[r2SCAN+U] monoclinic Y2FeCrO6 (010) in P21/c, 2 O termination above Y: filled surface states above valence top = 0.28 eV, tensile surface stress averaged over directions = 0.7 N/m
[r2SCAN with HSE06 band edges] hexagonal CaAgP in P-62m, substitutional Si on the P site, 1a (0, 0, 0), allowed μi giving the lowest defect ΔHf: formation energy with Fermi level in mid gap = 0.57 eV
[r2SCAN+rVV10] monoclinic Mn2TaSe6 (40-1) in C2/m, Se (out of MnSe) termination above Mn (out of MnSe) and Se: outer atoms move out from slab middle (Se) = -0.08 Å
[r2SCAN with HSE06 band edges] tetragonal Cd3BeS4 in I-42m, substitutional Al on the Be site, in the growth limit that most favours this defect: formation energy with Fermi level at valence band top (charge +1) = -2.18 eV, formation energy with Fermi level at valence band top (charge 0) = 0.49 eV
[r2SCAN] Ba2Pd4In3Sn in P-4m2, (001) surface, ending in half a plane of Ba over In and, on the other side, ending in half a plane of Ba over Pd: mean surface energy = 0.85 J/m², mean tensile surface stress averaged over directions = 0.6 N/m
[r2SCAN with HSE06 band edges] alpha-Mg2V2O7 in P21/c, N on O's site, site 4e at 0.17 0.13 0.96 (remark: further charges may be stable): zero phonon line (electron capture at charge 0) = 2.25 eV, relaxation energy (electron capture at charge 0) = 0.81 eV, mean phonon energy (electron capture at charge 0) = 84 meV, lower bound on the Huang Rhys factor (electron capture at charge 0) = 9.6, classical barrier to nonradiative capture (electron capture at charge 0) = 0.64 eV, emission peak if radiative (electron capture at charge 0) = 1.44 eV
[r2SCAN with HSE06 band edges] orthorhombic CaGaO(BO3) in Ccc2, vacancy on the B sublattice, in the growth limit that most favours this defect: formation energy with Fermi level in mid gap = 4.43 eV
[r2SCAN+rVV10 with HSE06 band edges] trigonal YCuTe2 in P3m1, substitutional Ni on the Cu site (remark: further charges may be stable): emission width at 300 K (electron capture at charge 0) = 0.22 eV
[r2SCAN] trigonal LaYPd2As2 (10-10) in P-3m1, PdAs termination above LaY: tensile surface stress averaged over directions = 1.1 N/m
[r2SCAN] orthorhombic HfZr5N3 (130) in Cmmm, HfZr2 termination above 3 N and, on the other side, 3 Zr termination above 3 N: mean surface energy = 2.67 J/m², mean tensile surface stress averaged over directions = 3.0 N/m
[r2SCAN] triclinic NdMoO4Br in P-1, self-localized hole: trapping energy = 0.77 eV, level above valence band = 1.79 eV, distortion energy = 1.02 eV
[HSE06] theta-aluminum oxide, H-Hf pair (H_i–Hf_Al): net spin moment (charge +2) = 0 μB, net spin moment (charge 0) = 0 μB, net spin moment (charge -1) = 1 μB, net spin moment (charge -2) = 0 μB
[r2SCAN+rVV10] triclinic Pr6RuBr10 (010) in P-1, Br termination above Br and Pr, from the bulk band edges (remark: 4f levels left out): electron affinity = 3.65 eV
[HSE06] Cu2MgSiSeS3 in Cm, (11-2) surface, ending in Se over Si, from the bulk band edges: electron affinity = 3.39 eV
[r2SCAN] Ga0.1Sc0.9TaO4 in P2/c, random solid solution: mean nearest neighbour distances (Ga–O) = 2.02 Å, mean nearest neighbour distances (Sc–O) = 2.11 Å
[r2SCAN with HSE06 band edges] orthorhombic La3GaO6 in Cmc21, La-on-Ga antisite defect: unpaired electrons (charge +1) = 1, unpaired electrons (charge 0) = 0.00, unpaired electrons (charge -2) = 0.00, unpaired electrons (charge -4) = 0.00